## M'-ErTaO4
r²SCAN results
remark: 4f moments left out
total magnetic moment per atom: 0.0 μ_B/atom

## PbBiO2Br (No. 63)
HSE results
total magnetic moment per atom: 0.0 μ_B/atom

## Pb3MgNb2O9 (P-3m1)
r²SCAN results
total magnetic moment per atom: 0.0 μ_B/atom

## KPbCl3 (R-3)
r2SCAN+rVV10 results
total magnetic moment per atom: 0.0 μ_B/atom

## TeOF2 (No. 76)
r²SCAN results
total magnetic moment per atom: 0.0 μ_B/atom

## KPH2 (No. 44)
r²SCAN results
total magnetic moment per atom: 0.0 μ_B/atom

## Pd2SeI2 (No. 119)
r2SCAN+rVV10 results
total magnetic moment per atom: 0.0 μ_B/atom

## Nb2CSe2 (P-3m1)
r2SCAN+D4 results
total magnetic moment per atom: 0.0 μ_B/atom

## Li2NiO3 (C2/m)
r2SCAN+U results
total magnetic moment per atom: 0.0 μ_B/atom

## BaNi2Ge (No. 59)
r²SCAN results
total magnetic moment per atom: 0.0 μ_B/atom

## PbPdO2 (No. 74)
HSE results
total magnetic moment per atom: 0.0 μ_B/atom

## Mo6Be2C7 (No. 160)
r²SCAN results
total magnetic moment per atom: 0.0 μ_B/atom

## RbInMo2O8 (No. 147)
r²SCAN results
total magnetic moment per atom: 0.0 μ_B/atom

## Ag2IF·H2O (No. 4)
r2SCAN+D4 results
total magnetic moment per atom: 0.0 μ_B/atom

## TlCu3Te3 (No. 176)
r2SCAN+rVV10 results
total magnetic moment per atom: 0.0 μ_B/atom

## AgMgAlO3 (No. 160)
r²SCAN results
total magnetic moment per atom: 0.0 μ_B/atom